Relaxed structures from a DFT study of S on Si's site near the interface of pseudomorphic Si0.75Ge0.25 on Si(001)

They can include metastable forms and reference structures, such as a clean host or a free molecule. Learned potentials proposed many of the starting structures, and made any amorphous part.

A periodic cell (Ge60SSi419, charge +1, net moment 1 μB), relaxed in HSE06:
480
Lattice="12.174 12.174 0 -12.174 12.174 0 0 0 32.9198" pbc="T T T"
Si -0.609 1.854 0.692
Ge -1.83 5.474 0.714
Si 1.83 6.683 0.707
Si -6.705 7.926 0.705
Si 5.469 7.926 0.705
Ge -3.054 9.135 0.713
Ge 9.12 9.134 0.712
Ge 0.63 10.307 0.689
Si -7.904 11.565 0.715
Si 4.27 11.565 0.714
Si -4.26 12.773 0.685
Si 7.915 12.773 0.685
Si -0.61 14.028 0.69
Si -9.136 15.205 0.71
Si 3.038 15.204 0.709
Si -5.495 16.462 0.687
Si 6.68 16.462 0.688
Ge -1.831 17.648 0.713
Si 1.83 18.857 0.707
Ge 0.63 22.481 0.69
Ge 0.013 0.026 2.087
Si -1.204 3.632 2.105
Si 2.405 4.849 2.059
Si -6.068 6.111 2.053
Si 6.106 6.11 2.052
Si -2.422 7.31 2.12
Si 1.232 8.478 2.107
Si -7.317 9.739 2.086
Si 4.856 9.739 2.086
Si -3.704 10.98 2.087
Si 8.47 10.98 2.086
Ge 0.013 12.199 2.086
Si -8.515 13.389 2.08
Si 3.659 13.389 2.079
Ge -4.864 14.618 2.081
Ge 7.31 14.618 2.082
Si -1.205 15.806 2.103
Si 2.405 17.023 2.058
Si -2.422 19.483 2.119
Si 1.231 20.652 2.108
Ge 4.248 5.498 3.437
Si -4.263 6.713 3.436
Ge 4.248 17.673 3.436
Si -4.263 18.886 3.435
Si -3.011 3.031 3.477
Si 0.602 4.278 3.46
Si -0.592 7.895 3.476
Si -9.135 9.138 3.465
Si 3.039 9.138 3.465
Si -5.505 10.355 3.461
Si 6.668 10.356 3.46
Ge -1.869 11.57 3.498
Ge 10.304 11.571 3.498
Si -10.309 12.787 3.468
Si 1.864 12.786 3.467
Si -6.705 13.971 3.461
Si 5.468 13.972 3.46
Si -3.01 15.204 3.477
Si 0.601 16.451 3.458
Si -0.593 20.069 3.476
Si 3.61 7.322 4.839
Si -4.879 8.52 4.788
Si 7.295 8.52 4.785
Si -1.2 9.711 4.829
Si -9.707 10.977 4.823
Si 2.467 10.977 4.823
Si -6.086 12.179 4.839
Si 6.087 12.18 4.839
Si 3.609 19.496 4.84
Si -1.201 21.884 4.827
Ge 1.208 2.438 4.871
Ge -3.642 4.882 4.853
Si 0.004 6.08 4.856
Si -2.455 13.421 4.896
Si 9.718 13.422 4.896
Ge 1.206 14.611 4.868
Ge -7.305 15.801 4.877
Ge 4.867 15.802 4.876
Ge -3.641 17.055 4.853
Si 0.004 18.253 4.856
Si 1.821 6.686 6.224
Ge -6.695 7.887 6.204
Ge 5.48 7.889 6.202
Ge -3.039 9.083 6.204
Ge 0.62 10.373 6.224
Si -7.913 11.621 6.2
Si 4.259 11.623 6.201
Si -4.289 12.819 6.224
Si 7.883 12.821 6.224
Si 1.82 18.86 6.224
Ge -3.04 21.256 6.202
Ge 0.619 22.547 6.223
Si -0.644 1.831 6.274
Si 3.029 3.054 6.287
Si -1.792 5.469 6.252
Si -0.642 14.004 6.274
Si 3.025 15.229 6.284
Si -5.466 16.429 6.264
Si 6.705 16.431 6.263
Si -1.791 17.641 6.253
Si -0.002 0.034 7.644
Si -1.221 3.658 7.641
Si 2.428 4.883 7.623
Si -2.454 7.25 7.621
Si 1.207 8.502 7.582
Ge -7.292 9.791 7.599
Ge 4.88 9.791 7.598
Ge -3.633 10.982 7.617
Ge 8.538 10.98 7.612
Si -0.002 12.208 7.647
Si -8.518 13.403 7.62
Si 3.65 13.406 7.618
Si -4.871 14.617 7.622
Si 7.299 14.62 7.621
Si -1.217 15.829 7.642
Si 2.426 17.057 7.624
Si -6.093 18.231 7.622
Si 6.078 18.229 7.626
Si -2.453 19.423 7.619
Si 1.207 20.676 7.581
Si 0.611 4.275 8.999
Si 4.262 5.454 8.983
Si -4.274 6.651 8.976
Ge -0.621 7.921 9.004
Ge 3.004 9.15 9.001
Si -5.464 10.36 9.003
Si 6.709 10.361 9.001
Si -1.797 11.585 9.031
Si 10.374 11.583 9.024
Si -10.342 12.812 8.989
Si 1.831 12.812 8.994
Si -6.698 14.034 8.981
Si 5.467 14.04 8.976
Si -3.049 15.208 9
Si 9.118 15.214 8.998
Si 0.612 16.446 9.003
Si 4.258 17.623 8.989
Si -4.271 18.825 8.975
Ge -0.621 20.095 9.003
Ge 3.003 21.324 8.999
Si 1.253 2.463 10.354
Si -3.699 4.851 10.361
Si 0.024 6.082 10.386
Ge 3.657 7.274 10.408
Ge -4.861 8.507 10.38
Ge 7.313 8.506 10.376
Si -1.223 9.768 10.415
Si -9.8 10.994 10.372
Si 2.372 10.993 10.375
Ge -6.056 12.207 10.379
Ge 6.106 12.212 10.367
Si -2.44 13.397 10.377
Si 9.726 13.395 10.364
Si 1.252 14.637 10.363
Si -7.304 15.832 10.373
Si 4.861 15.827 10.385
Si -3.691 17.021 10.356
Si 0.025 18.255 10.385
Ge 3.656 19.448 10.408
Si -1.224 21.943 10.411
Ge -0.586 1.806 11.739
Si 3.047 3.077 11.744
Ge -1.859 5.515 11.735
Ge -1.856 17.691 11.737
Si 1.806 6.681 11.794
Si -6.681 7.879 11.799
Si 5.498 7.877 11.797
Si -3.04 9.166 11.782
Si 9.133 9.172 11.779
Si 0.605 10.349 11.771
Ge -7.958 11.589 11.762
Ge 4.217 11.584 11.763
Si -4.222 12.808 11.791
Si 7.936 12.82 11.773
Ge -0.58 13.986 11.759
Si 3.042 15.237 11.765
Si -5.488 16.435 11.754
Si 6.673 16.443 11.763
Si 1.806 18.852 11.794
Si 0.604 22.526 11.767
Si 2.447 4.875 13.148
Si -2.482 7.343 13.142
Si 1.236 8.532 13.126
Si 8.506 10.991 13.131
Si -8.56 13.443 13.127
Si 3.606 13.421 13.15
Si -4.852 14.634 13.128
Si 7.316 14.639 13.125
Si -2.482 19.52 13.14
Si 1.237 20.706 13.118
Ge -1.22 3.666 13.176
Ge -7.298 9.719 13.185
Ge 4.877 9.716 13.186
Si -3.647 10.976 13.156
Si 0.008 12.139 13.167
Ge -1.215 15.854 13.195
Si 2.444 17.049 13.156
Si -6.08 18.24 13.159
Si 6.079 18.249 13.175
Si 0.007 24.318 13.157
Si 0.648 4.268 14.521
Si 4.263 5.483 14.527
Si -4.274 6.707 14.53
Ge -0.624 7.952 14.511
Si -1.823 11.558 14.52
Si 10.327 11.583 14.485
Si 1.826 12.749 14.521
Si -10.343 12.781 14.491
Ge -6.702 14.011 14.526
Ge 5.473 14.01 14.526
Si -3.084 15.251 14.543
Si 9.086 15.257 14.536
Si 0.66 16.451 14.549
Si -4.27 18.882 14.529
Ge -0.622 20.14 14.506
Si 3.016 9.108 14.556
Si -5.446 10.364 14.553
Si 6.731 10.367 14.55
Si 4.241 17.661 14.553
Si 3.007 21.292 14.552
Ge 1.23 2.429 15.916
Si -3.664 4.896 15.908
Ge 0.019 6.08 15.93
Si 3.659 7.297 15.908
Si -4.859 8.53 15.902
Si 7.313 8.529 15.903
Si -1.233 9.776 15.927
Si 2.428 10.944 15.905
Si -9.73 10.983 15.861
Si -6.095 12.155 15.924
Si 6.081 12.156 15.925
Ge -2.462 13.395 15.913
Ge 9.712 13.405 15.907
Ge 1.227 14.59 15.927
Si -7.302 15.862 15.922
Si 4.871 15.858 15.929
Si -3.668 17.066 15.906
Si 3.648 19.503 15.936
Si -1.27 21.975 15.88
Ge 0.004 18.282 15.956
Si 0.52 22.785 17.091
Si -0.63 1.869 17.307
Si -1.855 5.486 17.293
Si 1.866 6.704 17.309
Si -6.678 7.909 17.27
Si 5.487 7.921 17.265
Si -3.05 9.137 17.282
Si 9.132 9.144 17.274
Si 0.604 10.356 17.279
Si -7.935 11.563 17.268
Si 4.251 11.55 17.272
Si -4.303 12.771 17.308
Si 7.877 12.773 17.302
Si -0.621 13.994 17.319
Si -9.097 15.234 17.299
Si 3.082 15.208 17.302
Si 6.701 16.446 17.281
Si -5.477 16.452 17.281
Si -1.854 17.624 17.3
Si 1.886 18.8 17.35
Si -6.078 6.089 18.648
Si -2.437 7.317 18.646
Si 1.223 8.531 18.645
Si -7.338 9.721 18.615
Si 4.868 9.733 18.64
Si -8.513 13.392 18.641
Si -4.88 14.617 18.645
Si 7.299 14.613 18.648
Si -6.064 18.28 18.64
Si -2.401 19.487 18.619
Si -0.019 0.055 18.652
Si -1.232 3.683 18.66
Si 2.455 4.874 18.663
Si -3.685 10.944 18.652
Si 8.511 10.951 18.651
Si -0.011 12.162 18.659
Si 3.661 13.372 18.653
Si -1.23 15.814 18.668
Si 2.461 16.991 18.709
S 1.286 20.525 18.781
Si 0.614 4.267 20.008
Si 4.286 5.486 20.014
Si -4.256 6.696 20.011
Si -0.604 7.911 20.003
Si 3.047 9.13 20.009
Si -5.515 10.329 20.016
Si 6.691 10.339 20.009
Si -1.846 11.55 20.011
Si 10.345 11.564 19.997
Si -10.346 12.789 19.994
Si 1.825 12.769 20.009
Si -6.696 13.999 20.011
Si 5.484 13.987 20.014
Si -3.056 15.205 20.018
Si 9.126 15.214 20.012
Si 0.605 16.4 20.026
Si 4.294 17.628 20.03
Si -4.23 18.882 20.011
Si -0.594 20.019 20.06
Si 3.078 21.244 20.065
Si -9.77 10.945 21.348
Si -1.183 21.919 21.349
Si 1.218 2.435 21.366
Si -3.652 4.865 21.372
Si 0.005 6.088 21.37
Si 3.658 7.305 21.37
Si -4.874 8.513 21.374
Si 7.309 8.519 21.369
Si -1.219 9.73 21.369
Si 2.439 10.95 21.373
Si -6.092 12.169 21.366
Si 6.093 12.164 21.373
Si -2.442 13.377 21.373
Si 9.739 13.385 21.37
Si 1.219 14.581 21.384
Si -7.301 15.826 21.37
Si 4.883 15.802 21.389
Si -3.651 17.04 21.368
Si 0.024 18.209 21.409
Si 3.668 19.423 21.411
Si -0.607 1.823 22.726
Si 3.043 3.043 22.725
Si -1.822 5.475 22.728
Si 1.831 6.694 22.73
Si 5.483 7.908 22.732
Si -3.044 9.125 22.732
Si 0.608 10.341 22.729
Si -7.919 11.542 22.71
Si 4.264 11.56 22.732
Si -4.265 12.769 22.733
Si 7.919 12.772 22.731
Si -0.615 13.983 22.735
Si 3.045 15.206 22.738
Si -5.476 16.431 22.732
Si 6.707 16.423 22.741
Si -1.834 17.636 22.743
Si -3.024 21.285 22.711
Si 0.612 22.516 22.744
Si -6.681 7.904 22.751
Si 1.833 18.852 22.766
Si -0.001 0.003 24.093
Si -1.215 3.649 24.089
Si 2.435 4.866 24.089
Si -2.434 7.297 24.09
Si 1.219 8.518 24.09
Si -7.306 9.733 24.093
Si 4.875 9.734 24.09
Si -3.652 10.948 24.094
Si 8.541 10.944 24.08
Si -0.001 12.162 24.095
Si -8.531 13.378 24.072
Si 3.655 13.382 24.096
Si -4.87 14.6 24.087
Si 7.313 14.595 24.096
Si -1.216 15.809 24.098
Si 2.44 17.021 24.111
Si 6.093 18.244 24.104
Si -6.086 18.256 24.091
Si -2.429 19.47 24.092
Si 1.219 20.689 24.104
Si 0.61 4.259 25.45
Si 4.261 5.473 25.448
Si 3.047 9.127 25.448
Si 6.707 10.337 25.442
Si -10.347 12.78 25.449
Si -6.701 13.986 25.437
Si -4.259 18.863 25.45
Si -3.038 3.035 25.453
Si -4.254 6.687 25.456
Si -0.608 7.909 25.45
Si -9.127 9.127 25.457
Si -5.479 10.342 25.452
Si -1.827 11.558 25.456
Si 10.352 11.56 25.454
Si 1.826 12.777 25.453
Si 5.483 13.991 25.452
Si -3.047 15.205 25.453
Si 0.606 16.424 25.461
Si 4.266 17.641 25.462
Si -0.609 20.08 25.458
Si 1.219 2.434 26.81
Si -3.65 4.858 26.815
Si -0.001 6.083 26.811
Si 3.652 7.3 26.805
Si -4.868 8.514 26.81
Si 7.309 8.515 26.808
Si -1.216 9.733 26.813
Si -9.738 10.956 26.811
Si 2.438 10.952 26.81
Si -6.09 12.169 26.808
Si 6.094 12.163 26.806
Si -2.434 13.384 26.817
Si 9.743 13.386 26.816
Si 1.219 14.6 26.818
Si -7.307 15.815 26.8
Si 4.875 15.814 26.816
Si -3.654 17.034 26.809
Si -0.001 18.253 26.817
Si 3.653 19.472 26.812
Si -1.215 21.909 26.815
Si -0.604 1.825 28.174
Si -1.826 5.47 28.172
Si 1.828 6.695 28.167
Si -6.693 7.905 28.168
Si 5.48 7.905 28.162
Si -3.044 9.128 28.172
Si 0.612 10.344 28.169
Si -7.914 11.564 28.173
Si 4.265 11.56 28.168
Si -4.266 12.778 28.171
Si 7.912 12.777 28.171
Si -0.608 13.997 28.177
Si -9.127 15.215 28.169
Si 3.047 15.212 28.174
Si -5.484 16.424 28.165
Si 6.696 16.426 28.175
Si -1.831 17.642 28.172
Si 1.828 18.867 28.172
Si -3.043 21.302 28.173
Si 0.613 22.519 28.171
Si -1.215 3.649 29.539
Si 2.438 4.87 29.526
Si 6.078 6.078 29.523
Si -2.44 7.296 29.526
Si 1.222 8.521 29.529
Si -7.301 9.732 29.523
Si 4.874 9.73 29.521
Si -3.654 10.955 29.532
Si 8.522 10.955 29.533
Si -12.167 12.172 29.53
Si 0.006 12.169 29.53
Si -8.521 13.393 29.533
Si 3.657 13.388 29.533
Si -4.876 14.602 29.532
Si 7.302 14.599 29.535
Si -1.217 15.822 29.54
Si 2.439 17.042 29.53
Si 6.08 18.253 29.529
Si -2.44 19.47 29.526
Si 1.223 20.695 29.531
Si 0.618 4.262 30.891
Si 4.256 5.478 30.896
Si -4.271 6.694 30.884
Si -0.61 7.905 30.876
Si -9.119 9.123 30.889
Si 3.055 9.122 30.887
Si -5.483 10.347 30.888
Si 6.691 10.346 30.887
Si -1.823 11.57 30.885
Si 10.353 11.571 30.886
Si -10.344 12.781 30.894
Si 1.83 12.779 30.892
Si -6.7 13.999 30.901
Si 5.476 13.998 30.902
Si -3.051 15.21 30.892
Si 9.126 15.21 30.893
Si 0.617 16.436 30.892
Si 4.257 17.651 30.899
Si -4.274 18.866 30.88
Si -0.61 20.079 30.877
Si -3.679 4.864 32.237
Si 0.02 6.096 32.243
Si -4.9 8.513 32.241
Si 7.274 8.512 32.239
Si -1.221 9.733 32.218
Si -9.698 10.959 32.239
Si 2.476 10.958 32.238
Si -3.68 17.038 32.235
Si 0.02 18.269 32.244
Si -1.22 21.907 32.218
Si 1.221 2.436 32.254
Si 3.65 7.302 32.265
Si -6.088 12.169 32.257
Si 6.087 12.168 32.258
Si -2.431 13.39 32.257
Si 9.744 13.39 32.259
Si 1.221 14.608 32.252
Si -7.318 15.826 32.262
Si 4.857 15.825 32.263
Si 3.65 19.476 32.266

A periodic cell (Ge60SSi419), relaxed in HSE06:
480
Lattice="12.174 12.174 0 -12.174 12.174 0 0 0 32.9198" pbc="T T T"
Si -0.609 1.855 0.691
Ge -1.83 5.474 0.713
Si 1.83 6.683 0.707
Si -6.705 7.926 0.705
Si 5.469 7.926 0.704
Ge -3.054 9.135 0.713
Ge 9.12 9.135 0.712
Ge 0.63 10.307 0.688
Si -7.904 11.565 0.714
Si 4.27 11.565 0.714
Si -4.26 12.773 0.684
Si 7.915 12.773 0.685
Si -0.61 14.028 0.69
Si -9.136 15.205 0.71
Si 3.037 15.205 0.709
Si -5.495 16.462 0.686
Si 6.679 16.462 0.688
Ge -1.831 17.648 0.712
Si 1.83 18.857 0.707
Ge 0.63 22.481 0.689
Ge 0.013 0.026 2.087
Si -1.204 3.632 2.105
Si 2.406 4.849 2.058
Si -6.068 6.111 2.053
Si 6.106 6.11 2.052
Si -2.422 7.31 2.12
Si 1.232 8.478 2.107
Si -7.317 9.739 2.086
Si 4.856 9.739 2.086
Si -3.704 10.98 2.087
Si 8.47 10.98 2.086
Ge 0.013 12.2 2.086
Si -8.514 13.389 2.079
Si 3.659 13.389 2.079
Ge -4.864 14.618 2.081
Ge 7.31 14.618 2.082
Si -1.205 15.807 2.103
Si 2.405 17.023 2.058
Si -2.422 19.484 2.119
Si 1.231 20.652 2.108
Ge 4.248 5.498 3.437
Si -4.263 6.713 3.436
Ge 4.248 17.672 3.437
Si -4.263 18.886 3.435
Si -3.01 3.031 3.477
Si 0.603 4.277 3.46
Si -0.592 7.895 3.477
Si -9.134 9.138 3.466
Si 3.039 9.138 3.466
Si -5.505 10.355 3.461
Si 6.669 10.356 3.46
Ge -1.869 11.57 3.498
Ge 10.304 11.571 3.498
Si -10.309 12.786 3.468
Si 1.864 12.786 3.467
Si -6.705 13.971 3.461
Si 5.468 13.972 3.461
Si -3.01 15.205 3.477
Si 0.601 16.452 3.458
Si -0.592 20.069 3.476
Si 3.61 7.322 4.84
Si -4.879 8.519 4.789
Si 7.295 8.52 4.786
Si -1.2 9.71 4.829
Si -9.706 10.977 4.824
Si 2.467 10.977 4.824
Si -6.086 12.179 4.84
Si 6.087 12.179 4.84
Si 3.609 19.495 4.84
Si -1.2 21.884 4.828
Ge 1.208 2.437 4.872
Ge -3.642 4.882 4.854
Si 0.005 6.079 4.857
Si -2.455 13.421 4.896
Si 9.718 13.422 4.897
Ge 1.206 14.612 4.868
Ge -7.305 15.801 4.878
Ge 4.867 15.802 4.878
Ge -3.641 17.055 4.854
Si 0.004 18.253 4.856
Si 1.822 6.685 6.225
Ge -6.695 7.886 6.206
Ge 5.48 7.889 6.202
Ge -3.039 9.082 6.205
Ge 0.62 10.373 6.225
Si -7.913 11.621 6.201
Si 4.259 11.622 6.202
Si -4.288 12.819 6.225
Si 7.884 12.82 6.225
Si 1.821 18.859 6.225
Ge -3.04 21.255 6.203
Ge 0.619 22.546 6.224
Si -0.643 1.83 6.275
Si 3.029 3.052 6.288
Si -1.791 5.468 6.253
Si -0.642 14.004 6.275
Si 3.025 15.229 6.285
Si -5.466 16.429 6.265
Si 6.706 16.43 6.265
Si -1.79 17.641 6.254
Si -0.002 0.033 7.646
Si -1.219 3.656 7.642
Si 2.428 4.882 7.625
Si -2.454 7.249 7.622
Si 1.207 8.501 7.584
Ge -7.292 9.79 7.6
Ge 4.881 9.791 7.599
Ge -3.633 10.981 7.617
Ge 8.539 10.98 7.615
Si -0.001 12.208 7.648
Si -8.518 13.402 7.622
Si 3.65 13.407 7.619
Si -4.87 14.617 7.623
Si 7.3 14.618 7.623
Si -1.217 15.829 7.643
Si 2.427 17.056 7.626
Si -6.092 18.232 7.622
Si 6.078 18.228 7.628
Si -2.453 19.423 7.62
Si 1.207 20.675 7.583
Si 0.612 4.272 9.002
Si 4.264 5.454 8.984
Si -4.273 6.65 8.978
Ge -0.621 7.92 9.006
Ge 3.004 9.149 9.003
Si -5.463 10.36 9.005
Si 6.709 10.361 9.003
Si -1.797 11.583 9.031
Si 10.375 11.581 9.028
Si -10.341 12.81 8.992
Si 1.832 12.812 8.995
Si -6.697 14.034 8.982
Si 5.467 14.04 8.977
Si -3.049 15.208 9.001
Si 9.121 15.211 9
Si 0.613 16.446 9.005
Si 4.258 17.623 8.991
Si -4.271 18.824 8.976
Ge -0.621 20.095 9.006
Ge 3.004 21.324 9.003
Si 1.253 2.461 10.358
Si -3.695 4.848 10.361
Si 0.025 6.08 10.388
Ge 3.658 7.273 10.411
Ge -4.86 8.506 10.381
Ge 7.314 8.506 10.379
Si -1.223 9.768 10.416
Si -9.8 10.993 10.376
Si 2.373 10.993 10.376
Ge -6.056 12.206 10.381
Ge 6.106 12.212 10.369
Si -2.44 13.395 10.377
Si 9.728 13.393 10.369
Si 1.253 14.636 10.365
Si -7.304 15.832 10.375
Si 4.862 15.826 10.387
Si -3.689 17.02 10.358
Si 0.026 18.256 10.388
Ge 3.656 19.447 10.411
Si -1.222 21.942 10.416
Ge -0.583 1.799 11.746
Si 3.049 3.075 11.746
Ge -1.857 5.512 11.738
Ge -1.856 17.691 11.739
Si 1.807 6.679 11.797
Si -6.679 7.879 11.8
Si 5.499 7.876 11.799
Si -3.039 9.166 11.784
Si 9.133 9.172 11.781
Si 0.605 10.349 11.773
Ge -7.956 11.589 11.764
Ge 4.218 11.584 11.766
Si -4.221 12.808 11.793
Si 7.937 12.817 11.776
Ge -0.581 13.984 11.758
Si 3.042 15.238 11.768
Si -5.488 16.435 11.755
Si 6.678 16.441 11.762
Si 1.806 18.854 11.799
Si 0.606 22.523 11.773
Si -2.481 7.342 13.143
Si 1.237 8.53 13.127
Si 8.51 10.99 13.135
Si -8.562 13.442 13.131
Si -4.852 14.633 13.13
Si 7.317 14.637 13.128
Si -2.48 19.521 13.142
Si 1.238 20.705 13.129
Ge -1.219 3.662 13.181
Si 2.448 4.871 13.151
Ge -7.299 9.719 13.187
Ge 4.878 9.716 13.187
Si -3.647 10.976 13.158
Si 0.009 12.139 13.168
Si 3.607 13.422 13.152
Ge -1.214 15.852 13.194
Si 2.445 17.05 13.159
Si -6.079 18.239 13.162
Si 6.083 18.246 13.172
Si 0.01 24.312 13.167
Si 0.65 4.261 14.526
Si 4.263 5.481 14.529
Si -4.272 6.706 14.53
Ge -0.623 7.95 14.514
Si -1.823 11.559 14.521
Si 10.333 11.57 14.498
Si -10.339 12.769 14.502
Si 1.826 12.752 14.523
Ge -6.7 14.01 14.526
Ge 5.474 14.011 14.531
Si -3.083 15.253 14.543
Si 9.088 15.251 14.542
Si 0.658 16.454 14.549
Si -4.269 18.883 14.53
Ge -0.626 20.137 14.515
Si 3.017 9.108 14.556
Si -5.446 10.363 14.555
Si 6.732 10.366 14.551
Si 4.246 17.664 14.551
Si 3.013 21.292 14.561
Ge 1.23 2.42 15.921
Si -3.664 4.894 15.91
Ge 0.019 6.077 15.931
Si 3.659 7.296 15.909
Si -4.86 8.528 15.904
Si 7.315 8.53 15.905
Si -1.232 9.776 15.928
Si 2.429 10.944 15.905
Si -9.739 10.974 15.875
Si -6.095 12.155 15.925
Si 6.083 12.155 15.927
Ge -2.461 13.397 15.914
Ge 9.717 13.398 15.911
Ge 1.229 14.595 15.928
Si -7.302 15.859 15.925
Si 4.869 15.861 15.931
Si -3.665 17.068 15.909
Si 3.649 19.495 15.933
Si -1.254 21.974 15.896
Ge 0.013 18.28 15.958
Si 0.536 22.744 17.119
Si -0.625 1.853 17.315
Si -1.856 5.484 17.296
Si 1.866 6.701 17.31
Si -6.683 7.914 17.268
Si 5.487 7.92 17.265
Si -3.049 9.139 17.281
Si 9.136 9.136 17.273
Si 0.605 10.357 17.279
Si 4.253 11.55 17.273
Si -7.933 11.555 17.266
Si -4.302 12.772 17.307
Si 7.879 12.77 17.305
Si -0.62 13.998 17.32
Si -9.097 15.23 17.301
Si 3.08 15.216 17.307
Si 6.7 16.447 17.283
Si -5.477 16.452 17.281
Si -1.851 17.632 17.299
Si 1.893 18.804 17.334
Si -0.013 0.035 18.645
Si -6.083 6.092 18.647
Si 6.102 6.103 18.641
Si -2.439 7.317 18.644
Si 1.223 8.53 18.645
Si -7.333 9.723 18.622
Si 4.87 9.733 18.639
Si -8.516 13.384 18.641
Si -4.88 14.617 18.645
Si 7.299 14.613 18.648
Si -2.407 19.486 18.628
Si -1.233 3.678 18.659
Si 2.451 4.87 18.664
Si -3.679 10.948 18.653
Si 8.518 10.947 18.651
Si -0.007 12.166 18.659
Si 3.664 13.374 18.651
Si -1.227 15.821 18.668
Si 2.457 17.008 18.701
S 1.263 20.595 18.731
Si 0.61 4.266 20.008
Si 4.279 5.484 20.014
Si -4.259 6.697 20.009
Si -0.605 7.911 20.002
Si 3.048 9.131 20.008
Si -5.512 10.333 20.01
Si 6.695 10.339 20.007
Si -1.841 11.553 20.009
Si 10.353 11.562 20.002
Si -10.352 12.782 19.997
Si 1.829 12.773 20.008
Si -6.699 13.998 20.009
Si 5.484 13.989 20.014
Si -3.054 15.209 20.016
Si 9.125 15.214 20.012
Si 0.609 16.41 20.026
Si 4.287 17.632 20.03
Si -4.235 18.881 20.006
Si -9.079 9.085 20.065
Si -0.624 20.022 20.07
Si -9.762 10.942 21.346
Si 1.218 2.433 21.363
Si -3.654 4.867 21.369
Si 0.003 6.088 21.368
Si 3.657 7.305 21.37
Si -4.879 8.515 21.371
Si 7.31 8.519 21.368
Si -1.22 9.732 21.368
Si 2.439 10.952 21.371
Si -6.093 12.168 21.364
Si 6.094 12.165 21.37
Si -2.442 13.38 21.371
Si 9.739 13.383 21.367
Si 1.219 14.588 21.38
Si -7.302 15.825 21.369
Si 4.882 15.806 21.385
Si -3.649 17.044 21.366
Si 0.02 18.221 21.399
Si 3.663 19.435 21.399
Si -1.192 21.912 21.352
Si -0.608 1.822 22.724
Si 3.042 3.043 22.724
Si -1.824 5.475 22.726
Si 1.829 6.695 22.729
Si -6.689 7.902 22.744
Si 5.483 7.91 22.729
Si -3.047 9.125 22.728
Si 0.608 10.343 22.727
Si -7.923 11.545 22.708
Si 4.265 11.562 22.73
Si -4.266 12.771 22.73
Si 7.919 12.773 22.73
Si -0.614 13.987 22.733
Si 3.045 15.21 22.735
Si -5.475 16.432 22.728
Si 6.705 16.425 22.74
Si -1.828 17.638 22.738
Si -3.026 21.291 22.712
Si 0.61 22.518 22.733
Si 1.833 18.851 22.754
Si -0.001 -0.001 24.088
Si -1.216 3.648 24.087
Si 2.434 4.866 24.087
Si -2.436 7.298 24.088
Si 1.218 8.519 24.09
Si -7.309 9.733 24.087
Si 4.875 9.736 24.088
Si -3.653 10.949 24.092
Si 8.535 10.946 24.083
Si -0.001 12.165 24.093
Si -8.529 13.38 24.073
Si 3.655 13.384 24.093
Si -4.87 14.601 24.086
Si 7.312 14.597 24.094
Si -1.219 15.811 24.098
Si 2.439 17.027 24.107
Si 6.093 18.247 24.102
Si -6.086 18.256 24.088
Si -2.429 19.472 24.086
Si 1.219 20.69 24.094
Si 0.609 4.259 25.448
Si 4.261 5.474 25.446
Si -0.61 7.909 25.448
Si 3.046 9.129 25.446
Si -5.482 10.342 25.448
Si 6.704 10.34 25.444
Si -10.348 12.781 25.447
Si -6.701 13.989 25.437
Si 5.482 13.993 25.45
Si -4.257 18.864 25.446
Si -3.038 3.036 25.451
Si -4.255 6.686 25.455
Si -1.828 11.559 25.453
Si 10.351 11.561 25.452
Si 1.826 12.779 25.45
Si -3.047 15.205 25.453
Si 0.606 16.425 25.458
Si 4.265 17.643 25.458
Si -0.608 20.081 25.453
Si 3.044 21.301 25.451
Si 1.218 2.434 26.808
Si -3.65 4.859 26.814
Si -0.001 6.084 26.81
Si 3.652 7.301 26.803
Si -4.869 8.515 26.807
Si 7.309 8.516 26.806
Si -1.218 9.734 26.811
Si -9.739 10.956 26.807
Si 2.437 10.954 26.808
Si -6.091 12.169 26.806
Si 6.091 12.166 26.806
Si -2.436 13.384 26.816
Si 9.743 13.387 26.814
Si 1.218 14.602 26.815
Si -7.306 15.817 26.8
Si 4.874 15.816 26.812
Si -3.654 17.035 26.807
Si -0.001 18.255 26.813
Si 3.652 19.473 26.808
Si -1.215 21.909 26.811
Si -0.604 1.826 28.172
Si -1.826 5.47 28.172
Si 1.827 6.696 28.166
Si -6.695 7.906 28.164
Si 5.48 7.906 28.161
Si -3.045 9.128 28.17
Si 0.612 10.345 28.167
Si -7.915 11.564 28.17
Si 4.262 11.562 28.169
Si -4.267 12.777 28.17
Si 7.912 12.778 28.169
Si -0.608 13.998 28.175
Si -9.128 15.216 28.166
Si 3.047 15.213 28.172
Si -5.484 16.426 28.165
Si 6.696 16.426 28.174
Si -1.83 17.644 28.169
Si 1.828 18.868 28.169
Si -3.043 21.303 28.17
Si 0.612 22.52 28.168
Si -1.215 3.649 29.538
Si 2.438 4.87 29.525
Si 6.078 6.079 29.523
Si -2.441 7.297 29.524
Si 1.222 8.522 29.527
Si -7.301 9.732 29.52
Si 4.874 9.731 29.52
Si -3.655 10.955 29.532
Si 8.522 10.956 29.531
Si -12.167 12.173 29.528
Si 0.006 12.171 29.528
Si -8.521 13.393 29.531
Si 3.655 13.39 29.533
Si -4.876 14.602 29.53
Si 7.301 14.6 29.534
Si -1.218 15.824 29.537
Si 2.438 17.043 29.528
Si 6.079 18.254 29.527
Si -2.44 19.471 29.524
Si 1.222 20.696 29.528
Si 0.618 4.262 30.89
Si 4.256 5.478 30.895
Si -4.272 6.694 30.882
Si -0.61 7.906 30.875
Si -9.119 9.123 30.887
Si 3.055 9.123 30.886
Si -5.484 10.347 30.887
Si 6.691 10.347 30.886
Si -1.823 11.571 30.884
Si 10.352 11.572 30.884
Si -10.345 12.782 30.893
Si 1.829 12.78 30.892
Si -6.7 14 30.9
Si 5.475 13.998 30.902
Si -3.051 15.211 30.89
Si 9.126 15.21 30.892
Si 0.616 16.436 30.89
Si 4.256 17.651 30.898
Si -4.273 18.868 30.879
Si -0.61 20.079 30.875
Si -3.68 4.864 32.236
Si 0.02 6.096 32.242
Si -4.901 8.513 32.24
Si 7.274 8.513 32.238
Si -1.221 9.733 32.217
Si -9.698 10.959 32.238
Si 2.476 10.958 32.238
Si -3.681 17.039 32.234
Si 0.02 18.27 32.242
Si -1.22 21.907 32.217
Si 1.221 2.436 32.253
Si 3.65 7.303 32.264
Si -6.088 12.17 32.256
Si 6.087 12.169 32.257
Si -2.432 13.391 32.256
Si 9.744 13.39 32.258
Si 1.221 14.609 32.252
Si -7.318 15.827 32.261
Si 4.857 15.826 32.262
Si 3.65 19.476 32.265
